Simulation summary

* ZrTiSe4 [P2/m]: MGGAC density of states N(E) averaged over approximately E<sub>F</sub> ± 0.4 eV 0.099 states/eV per atom
* Pt<sub>2</sub>Y<sub>7</sub>Se<sub>2</sub>(010) slab [Imm2, #44], d<sub>slab</sub> = 22.6 Å: r2SCAN meta-GGA average nearest-neighbor distance 2.872 Å, distance between the top and bottom atomic planes of the slab 21.63 Å, minimum atomic pair distance r<sub>min</sub> 2.692 Å
* Al<sub>3</sub>Cu<sub>7</sub>(100) slab [C2/m, #12], d<sub>slab</sub> = 12.8 Å: DFT-LDA work function φ 4.43 eV
* In<sub>4</sub>ZnPd(101) slab [P4/mmm, #123], d<sub>slab</sub> = 14.8 Å: EV93 work function φ 3.50 eV
* SnNi<sub>6</sub>Pt [P-6m2, #187], Vac<sub>Ni</sub><sup>0</sup> center (site 2 of 2), calculated in a cell of 24 atoms: HSE06 hybrid DFT (remark: doubtful: the cells may be in different spin or electronic states, so their differences needn't come from the stated change) density of states N(E) averaged over approximately E<sub>F</sub> ± 0.4 eV 0.307 states/eV per atom, electron spin polarization in an energy window around E<sub>F</sub> -15.38 %, total magnetization of the cell 13.79 Bohr magnetons, maximum atom-resolved spin moment 0.899 Bohr magnetons
* Ca2Sn2AsP [P4mm], (110) surface, 11.8 Å film: BEEF-vdW work function φ 4.04 eV
* Rh<sub>2</sub>Zr<sub>2</sub>SbAs [P-4m2, #115]: GAM volume per atom 20.1 Å³ per atom
* Sn3SeTe2 [P-3m1]: LDA (VWN) computed E<sub>gap</sub> (HOMO-LUMO) 0.000 eV